r2SCAN+rVV10 predicts that a 5-atom Au cluster on Mo(110), with half a layer of O in threefold hollows (2×1) (lowest heaped or upright form) has a smallest Au-Au separation within the cluster of 2.64 Å, a shortest distance to a surface Mo atom of 2.71 Å, a Σq_Bader over the cluster atoms of -1.01 e, a net Hirshfeld spin moment of the cluster of 0.0 μ_B and an E_adh, frozen free-cluster reference (positive = bound) of 7.47 eV.